Calculated properties

At the B2GP-PLYP-D3(BJ)//ωB97X-D3(BJ) level, the gas-phase dissociation GaMe(OMe) → Ga(OMe) + CH3 (remark: not checked against measurements) shows a BDE(0 K) of 0.86 eV.